DFT results

1. La$_3$SbSe$_2$ (Immm): r2SCAN density ρ 6.27 g/cm³, formation energy with respect to competing phases 8 meV per atom, atomization energy per atom 5.25 eV per atom, DOS at E$_F$ 0.50 per eV per atom